First-principles data

At the PBE level, a (010) surface slab of gallium aluminum phosphide Ga₂AlP₃ (≈12-Å-thick layer, film plane {110} in the underlying cubic frame, outermost P exchanged for N) shows an E_vac − E_CBM of 4.93 eV.
At the r²SCAN level, the rock salt PbTe (001) surface (12.9 Å thick layer) (remark: doubtful: it includes the strain energy of another functional's geometry) shows an E_surf of 0.20 J m⁻².
At the PBE level, the (010) surface plane of zirconium titanium silicide ZrTiSi₂ [Pmc2₁, No. 26] (15.4 Å thick layer) shows a work function φ of 3.81 eV.
At the PBE level, Ni_Pd in platinum palladium silicide PtPdSi [I4̄m2, No. 119] (substituted fraction x = 1/8) shows a lattice parameter a of 4.044 Å, a unit cell dimension c of 5.694 Å, an average distance from the impurity site to the 4 nearest atoms of 2.420 Å and a change in cell volume per atom of -1.113 %.
According to PW91, the W-Mo compound W₃Mo [R3̄m, No. 166] ((0001) biaxial strain ε = +1% (a {111} plane of the underlying cubic structure)) (remark: doubtful) has a DOS within ~0.4 eV of EF of 0.532 states/eV per atom.
At the PBEsol level, TiVZrHf₂N₅ [Imm2, No. 44] shows a mean atomic volume of 10.6 Å³ per atom.
At the PBE+D3(BJ) level, a 2D slab of Sb₂Se₃ [Pnma, No. 62] (1 monolayer) shows a mean NN distance of 2.715 Å, a geometric thickness (center to center of the outermost atoms) of 6.227 Å, a lattice parameter a of 3.990 Å and a unit-cell parameter b of 9.744 Å.
According to PBEsol, the indium aluminum gallium nitride InAlGaN₃ [Cc, No. 9] has a harmonic average of the effective mass of holes over crystal directions of 0.452 m_0, an arithmetic mean of the Voigt and Reuss shear moduli of 89.84 GPa, a polycrystalline Young's modulus (Hill) of 230.0 GPa, a highest Γ-point phonon frequency of the simulation cell of 690.8 1/cm, an enthalpy of mixing ΔH_mix from the Cmc21 end members InAl₂N₃ and InGa₂N₃ of 1.476 meV per atom and a Poisson's ratio (Voigt–Reuss–Hill average) of 0.280.